CeCrS3 (Pnma) / DFT (r2SCAN) / dNN(Cr–S): 2.38 Å / dNN(Ce–S): 2.95 Å
Ti6AuBi2 intermetallic (No. 189) / DFT (r2SCAN) / dNN(Ti–Au): 2.59 Å / dNN(Ti–Bi): 2.84 Å